Calculated properties

The recoil ejection of F from the surface of GaN(0001), with three F for every four top Ga atoms (kick along the outward normal to the F atom, which has 2 F-Ga bonds to the surface and lies 0.50 Å below the highest atom, 1.05 nm² cell at 0 K) was studied in DFT-r2SCAN, where its mean length of its F-Ga bonds to the surface (before the kick) equals 2.08 Å, its Bader charge of the kicked F (before the kick) equals -0.76 e and its mean Bader charge of the Ga bonded to it (before the kick) equals 1.74 e.